First-principles data

dried amorphous SiO2, with strained, exposed Si and 1.4 free OH per nm², reaction O-H* + Si2Cl6 → O-Si(SiCl3)Cl2* + HCl (first ligand exchange; SiCl3 = trichlorosilyl), 1.45 nm² cell
functional: transition-state theory on HSE06-D3(BJ)//r2SCAN+rVV10
remark: r2SCAN+rVV10 missed its lab check on barriers; may bind too strongly, as part of the slab is held; one patch of a glass that a learned potential made
log_10 k(100 °C) for barrier crossing by the adsorbed reactant (k in s⁻¹): -1.4
log_10 k(200 °C) for barrier crossing by the adsorbed reactant (k in s⁻¹): 1.3
log_10 k(300 °C) for barrier crossing by the adsorbed reactant (k in s⁻¹): 3.0
log_10 k(400 °C) for barrier crossing by the adsorbed reactant (k in s⁻¹): 4.2

amorphous Al$_2$O$_3$ with 7.2 F atoms/nm², F atom (bonded to C; F-C 1.35 Å) of intact adsorbed hexafluorobutadiene, coverage 0.90 per nm²
functional: HSE06 ΔSCF on r2SCAN+rVV10 geometries
remark: not checked against measurements; one small patch, and a learned potential made the glass; the surface is metastable, as it has a lower form
F 1s XPS chemical shift with respect to the F atom of gas-phase C$_4$F$_6$ that is bound to C and lies 1.35 Å from its non-hydrogen neighbour: 0.16 eV

InGaZnO$_4$ in the amorphous phase, O atom (bonded to 2 In and 1 Ga; to 2 In, 1 Ga and 1 Zn without the defect; 2.52 Å from the defect) at an O vacancy with one H 4.1 Å away (charge -1; as H on metal; the missing O was bonded to 2 Ga and 1 Zn; the metals nearest to the vacant site are In at 2.0 Å, In at 2.1 Å, In at 2.4 Å, Ga at 2.8 Å and Ga at 3.5 Å)
functional: r2SCAN
remark: such values missed their lab check; a learned potential made the glass; it may ionize in a larger cell; metals trap two of the electrons, and in HSE06 such forms are almost never as stable as charge +1
¹⁷O quadrupolar coupling constant C_Q: 5.49 MHz
quadrupolar asymmetry parameter η$_Q$: 0.72

H-free amorphous silicon oxycarbide (9% C) with one extra Ge atom, charge 0, mean over cells
functional: DD-PBE0 on r2SCAN geometries
remark: not checked against measurements; the glass is a bond-switching model; an electronic state is unsure
diffusion barrier for 10 Å of travel starting at the global-minimum site: 3.28 eV